Computed values

r2SCAN gives Ba8Te2SeSI4 [Immm, no. 71] an average distance from Se to its 6 nearest neighbors of 3.341 Å.
r2SCAN predicts that a (110)-oriented surface of Mg2V2O7 [C2/m, no. 12] (10.1-Å-thick slab) has a surface formation energy of 0.66 J m⁻².
PBEsol predicts that Na8Mo2N4S3O [P1, no. 1] has an E_form of -0.81 eV per atom.
r2SCAN predicts that a (100)-oriented film of WPt2Ni (approximately 10 Å in thickness, {110}-oriented in the parent tetragonal frame, palladium in place of the outermost nickel) has a work function φ of 5.35 eV.
PBEsol predicts that the (110) surface of Ba3Cu2Si4 [C2/m] (7.7 Å film) has a work function φ of 3.09 eV.
PBEsol predicts that a (101)-oriented surface of UBi2 [P4/nmm, no. 129] (7.9-Å-thick slab) (remark: not the ground state; doubtful) has a D(E) averaged from about 0.2 eV below to about 0.2 eV above EF of 2.730 states/eV per atom, a DOS spin polarization near EF of 7.69 % and a largest on-site spin moment of 2.375 Bohr magnetons.
HSE06 gives the (11-20) surface of InSn2Te3 [P-3m1] (6.6 Å film) (remark: doubtful) a D(E) averaged from about 0.2 eV below to about 0.2 eV above EF of 0.309 states/eV per atom.
PBEsol gives BaSrAgCuO4 [Pmmm, no. 47] a calculated density of 6.538 g/cc, a mean nearest-neighbor separation of 2.145 Å, a cell length a of 3.526 Å, a unit cell dimension b of 5.721 Å, a unit-cell edge length c of 5.795 Å and an average distance from Sr to its 8 nearest neighbors of 2.645 Å.
PBEsol predicts that Ge substituting for As (next to 4 In) in In3Ga2As2Sb3 [R3m] (1 in 8) has a substitution energy of 0.80 eV.
r2SCAN gives Nb2MoRu9 [P4/mmm, no. 123] a D(E) averaged from about 0.4 eV below to about 0.4 eV above EF of 1.022 states/eV per atom.
r²SCAN+D3(BJ) gives TlCl3 [C2/m, no. 12] an atomic volume of 27.9 Å³/atom.
r2SCAN gives the (010) surface of Ga2BiSbO8 [Cmmm] (10.0 Å film) an EA of 6.94 eV.
LDA predicts that a freestanding sheet of V3Te2 [I4/mmm, no. 139] (3-layer) has a D(E) averaged from about 0.2 eV below to about 0.2 eV above EF of 0.744 states/eV per atom.
PBEsol predicts that ordered Mn3Al0.75Ga0.25 [Im-3m, no. 229] has a D(E) averaged from about 0.4 eV below to about 0.4 eV above EF of 1.364 states/eV per atom, a DOS spin polarization near EF of 39.19 %, a largest on-site spin moment of 1.494 Bohr magnetons, a spin-orbit-induced magnetic anisotropy energy (positive for an easy axis) of 0.000 meV per atom, a magnetocrystalline anisotropy energy density (positive for an easy axis) of 0.000 MJ/m³ and an orbital moment m_orb of the most strongly magnetic element of 0.009 Bohr magnetons.
r2SCAN predicts that a (0001)-oriented film of NiCu2Al2 (ca. 10 Å thick, in the ordered crystal's own setting, outermost Al sites occupied by Mn) has a D(E) averaged from about 0.2 eV below to about 0.2 eV above EF of 0.757 states/eV per atom, a DOS spin polarization near EF of -52.31 % and a largest on-site spin moment of 3.913 Bohr magnetons.
HSEsol predicts that a (11-20)-oriented surface of CoAuIn [P3m1, no. 156] (8.9-Å-thick slab) has a work function φ of 4.54 eV.